DFT results

According to r²SCAN, MnIrGa2 [I4/mmm] has a ΔHf of -0.39 eV per atom. According to r²SCAN, Ir2OsAs2S4 [P21/c] (spin-restricted) has a ΔHf of -0.59 eV per atom. At the r²SCAN level, BeSnAs2 [P-4m2] shows a ΔHf of -0.24 eV per atom. According to r²SCAN, Zn2B9N9 [P-62m] (spin-restricted) has a ΔHf of -1.16 eV per atom. According to r²SCAN, KTa(BO3)2 [R-3] has a ΔHf of -2.77 eV per atom. At the r2SCAN+D4 level, GeSeS [P42/nmc] shows a ΔHf of -0.33 eV per atom. At the r²SCAN level, W13PbAs2 [P4/mmm] shows a ΔHf of 0.04 eV per atom. According to HSEsol, Al3Te2S [Cm] has a ΔHf of -0.63 eV per atom. At the HSEsol level, KLiS [P4/nmm] shows a ΔHf of -1.36 eV per atom. At the r²SCAN level, CaIrSi [P4/nmm] shows a ΔHf of -0.88 eV per atom. According to r²SCAN, BaSrY26Zn5S23 [P4/mmm] has a ΔHf of -1.92 eV per atom. At the r²SCAN level, RhTa2O6 [P42/mnm] shows a ΔHf of -2.47 eV per atom. At the r²SCAN level, Nb4W2AgBi [Cmcm] shows a ΔHf of 0.09 eV per atom. At the r2SCAN+rVV10 level, BaLa11Sb4Te8 [P4/mmm] shows a ΔHf of -1.77 eV per atom. When MoO3 (orthorhombic MoO3 type, Pnma) is measured, the formation enthalpy is -180.3 kcal/mol (298 K). According to r2SCAN+U, MoO3 [R-3] has a ΔHf of -1.90 eV per atom. At the r²SCAN level, Zr15N16 [P-1] shows a ΔHf of -1.91 eV per atom.